HSE06 predicts that As_2O≡Ga• near Al2O3 on cation-terminated In0.5Ga0.5As(001) (0.5 Å into the In0.5Ga0.5As from interface 2, the lower cation-terminated (001) face of In0.5Ga0.5As against Al2O3, total charge 0, reaction: Ga• + NH3 → Ga-NH2 + H) (remark: one path at one site in one model; the dangling bond's spin starts on another atom; the released atom ends up bonded, not free; not checked against measurements) has an energy of the initial state relative to the neutral dangling bond alone and NH3 in the gas of -0.70 eV.

r2SCAN+rVV10 gives a near-interface Ga dangling bond with three N back-bonds at SiO2 on both polar faces of GaN (0.7 Å into the GaN from interface 1, the Ga face, (0001), of GaN against SiO2, total charge 0, reaction: Ga• + NH3 → Ga-NH2 + H) (remark: one path at one site in one model; the released atom ends up bonded, not free; not checked against measurements) an energy of the initial state relative to the neutral dangling bond alone and NH3 in the gas of -1.14 eV, an energy of the transition state relative to the neutral dangling bond alone and NH3 in the gas of 0.15 eV and an energy of the final state relative to the neutral dangling bond alone and NH3 in the gas of 0.08 eV.